Simulation summary

Within PBE, the AlPtCo2(110) surface [#47] (6.4 Å film) is found to have a magnetic moment of 0.77 μB per atom. Within PBE+D3(BJ), sulfur replacing selenium (S(Se)) in tantalum diselenide [#194] (1 in 16) is found to have a lattice constant a of 3.415 Å, a unit-cell edge length c of 12.63 Å, an average distance from the dopant site to its 3 nearest neighbors of 2.455 Å and a lattice volume change on a per-atom basis of -0.659 %. TiZr2N3 [#139] was studied in PET-OMat-S (machine-learned potential), where its V/N equals 11.4 Å³/atom. Within PBEsol, Nb2TaC3 [#155] is found to have a theoretical density of 9.836 g/cm3, an average nearest-neighbour interatomic distance of 2.253 Å, a lattice constant a of 5.240 Å, a unit-cell edge length c of 8.579 Å, an average bond length from Nb to its 6 closest atoms of 2.259 Å and an average bond length from Ta to its 6 closest atoms of 2.254 Å. A neutral tin-site vacancy (V(Sn)) (next to 3 S and 3 Te) in Sn2S3Te [#156] (24-atom cell) was studied in PBE+D3(BJ), where its average displacement of first-nearest-neighbor atoms away from the defect site equals 0.022 Å and its largest host-atom relaxation distance equals 0.993 Å. The (001) surface of alpha-ZrSi [Pnma] (7.9 Å film) was studied in MACE-MPA-0 (machine-learned potential), where its surface formation energy equals 2.21 J m-2. Within LDA, a sheet of Cr2SOBr2 is found to have a max. atomic spin moment m_s of 2.900 μ_B and a mixing enthalpy ΔH_mix with respect to CrSBr and CrOBr in the same 2D structure of 193.1 meV per atom. the scheelite-type zirconium germanate(001) surface (5.3 Å film) was studied in PBE+rVV10L (remark: doubtful: it includes the strain energy of another functional's geometry), where its surface formation energy equals 1.04 J m-2. Within PET-OMAD-S+D3(BJ) (machine-learned potential), Cs4LiAgV2O8 [Cm] is found to have a V/N of 18.3 Å³/atom. Within HSE06@PBE, the bismuth trifluoride(010) surface [#62] (7.2 Å film) is found to have an EA of 3.53 eV. Within BLYP, In2SbBi [#99] is found to have a N(E) within ~0.4 eV of E_F of 0.336 states/eV per atom. Within PBEsol, V2TaMoC4 [C2/m] is found to have a minimum nearest-neighbour distance of 2.038 Å.